Calculated properties

NaPbSi (P63/mmc); PET-MAD-S 1.6 (machine-learned potential); elastic constant C44: 19.81 GPa; Poisson's ratio (Hill average): 0.373
Pd5PtSn2 (Pmm2), at 2.5 GPa; DFT-PBE; density of states at the Fermi level: 0.401 states/eV per atom
NbCrGe (P-62m, no. 189), +4.5% uniaxial strain along [0001]; PET-MAD-S 1.6 (machine-learned potential); energy relative to the unstrained cell: 17.89 meV/atom; uniaxial stress, positive in tension: 8.184 GPa
TaNbO5 (Pm, no. 6), +1.5% uniaxial strain along [001], other dimensions held; DFT-PBE; calculated band gap: 1.8 eV